formula	case	theory	remark	result
OH-terminated amorphous SiO<sub>2</sub> (4.1 OH nm⁻²)	reaction O-H* + GaMe3 → O-GaMe2* + CH4 (GaMe3 = trimethylgallium) at a full inhibitor layer of (dimethylamino)trimethylsilane (bound by SiMe3(NMe2) + H* → SiC3H9* + C2H7N; 2.8 per nm²), less one molecule per cell,, 1.45 nm² surface unit cell	optB88-vdW//r²SCAN+rVV10	not checked against measurements; one patch of a glass that a learned potential made; the slab has a lower form	TS energy relative to separated reactants 0.19 eV; activation barrier from the adsorbed state 0.88 eV; E<sub>TS</sub>(inhibited) − E<sub>TS</sub>(uninhibited), each at its best site 0.66 eV; reaction energy before product desorption, relative to the separated reactants -1.80 eV; overall reaction energy, separated reactants to separated products -1.52 eV
OH-terminated amorphous HfO<sub>2</sub> (6.7 OH nm⁻²)	reaction [C6H6N]* + InMe3 → Me* + [C6H6N]InMe2 (InMe3 = trimethylindium) at a full inhibitor layer of aniline (bound by aniline + OH* → C6H6N* + H2O; 4.2 per nm²), less one molecule per cell,, 1.19 nm² surface unit cell	ωB97M-V//r²SCAN+rVV10	not checked against measurements; from a constrained structure, not a true saddle; one patch of a glass that a learned potential made; the products lie above the transition state	TS energy relative to separated reactants 0.04 eV
bare Ru(0001)	reaction Rh(acac)3 → C15H20O6Rh* + H* (by C-H scission; Rh(acac)3 = tris(acetylacetonato)rhodium), 1.57 nm² cell	optB88-vdW//r²SCAN+rVV10	r2SCAN+rVV10 missed its lab check on barriers	TS energy relative to separated reactants -2.50 eV
bare W(110)	reaction ZrCp(NMe2)3 → Zr(C5H5)(NMe2)2* + NMe2* (ZrCp(NMe2)3 = (cyclopentadienyl)tris(dimethylamido)zirconium) at a full inhibitor layer of butanethiol (bound by BuSH → C4H9S* + ½ H2; 6.1 per nm²), 1.48 nm² cell	r²SCAN+rVV10	not checked against measurements; a surface atom is drawn up, over an unknown barrier; from a constrained structure, not a true saddle	TS energy relative to separated reactants 9.32 eV; activation barrier from the adsorbed state 9.82 eV; E<sub>TS</sub>(inhibited) − E<sub>TS</sub>(uninhibited), each at its best site 12.60 eV
bare TiN(100)	reaction Co(CO)3(NO) → O* + C3CoNO3* at a full inhibitor layer of butanethiol (bound by BuSH → C4H9S* + ½ H2; 5.6 per nm²), 1.78 nm² cell	r²SCAN+rVV10	not checked against measurements; a higher saddle may lie on the way; an unconfirmed saddle; the inhibitors move aside, over an unknown barrier; the reference layer relaxed to a lower form	TS energy relative to separated reactants 2.05 eV; E<sub>TS</sub>(inhibited) − E<sub>TS</sub>(uninhibited), each at its best site 4.00 eV
pristine Cu(111)	reaction Ru(chd)(CO)3 → Ru(chd)(CO)2* + CO* (Ru(chd)(CO)3 = tricarbonyl(1,3-cyclohexadiene)ruthenium) at a full inhibitor layer of butanethiol (bound by BuSH → C4H9S* + ½ H2; 6.1 per nm²), 1.48 nm² surface unit cell	rev-vdW-DF2//r²SCAN+rVV10	not checked against measurements; a surface atom is drawn up, over an unknown barrier; from a constrained structure, not a true saddle	TS energy relative to separated reactants 4.29 eV; activation barrier from the adsorbed state 4.63 eV; E<sub>TS</sub>(inhibited) − E<sub>TS</sub>(uninhibited), each at its best site 4.72 eV